First-principles data

Crystal & Space group & Case & Theory & Sodium Bader net charge at a total defect charge of -1 [e] \\
\hline
PbZrO3 & Pbam & Na on Pb's site, on the 4h site with 8 O neighbours at a mean 2.73 Å & DFT (r2SCAN) & 0.90 \\